{"formula": "HfSnTe6Zr", "sg": "P3m1, No. 156", "xc": "r2SCAN+rVV10", "a-axis length [angstrom]": 4.028, "cell length c [angstrom]": 20.34, "mass density [g/cm3]": 6.704, "mean nearest-neighbor separation [angstrom]": 2.913, "distance from zirconium to the closest atom in its first coordination shell [angstrom]": 2.915, "distance from Zr to its farthest first-shell neighbor [angstrom]": 2.916}
{"formula": "PdIn2Br4Cl2", "sg": "I4/mmm", "case": "-1.5% uniaxial strain along [001]", "xc": "DFT (r2SCAN)", "a-axis length [angstrom]": 7.245, "cell length c [angstrom]": 9.770, "mass density [g/cm3]": 4.705, "mean nearest-neighbor separation [angstrom]": 2.665, "distance from chlorine to the closest atom in its first coordination shell [angstrom]": 2.326, "distance from Cl to its farthest first-shell neighbor [angstrom]": 2.326}